Computed values

Formula & Symmetry & System & Theory & Result \\
\hline
AlVGe$_{2}$ & R3m & at 20 GPa & GGA-PBEsol & theoretical band gap 0.0 eV \\
Rb2ScAgCl6 & P4/mmm & +1% uniaxial strain along [110] & GGA-PBEsol & lattice constant a 7.384 Å; lattice constant c 5.014 Å; density 3.259 g/cm³; mean distance to the nearest neighbour 2.694 Å; shortest distance from Rb to its first shell of neighbours 3.613 Å; longest distance from Rb to its first shell of neighbours 3.692 Å \\
Cu$_{2}$H$_{2}$OS & Pm & - & r2SCAN+rVV10 & theoretical band gap 0.2 eV \\
InGa2AlP4 & Cm & - & HSE06@PBE & theoretical smallest direct gap 2.216 eV \\